* ScInN2 (R-3m), -0.8% biaxial strain in the (0001) plane: PBEsol static k value 40.3
* B₃PAsSb (P3m1): MS2 CBM effective mass 0.33 m₀
* Sn₂CdZnO₄ (P4/mmm): r2SCAN K0 125 GPa
* ZrSSe (P3m1), -1.2% uniaxial strain along [11-20]: PBE+D3(BJ) V/N 22.9 Å³/atom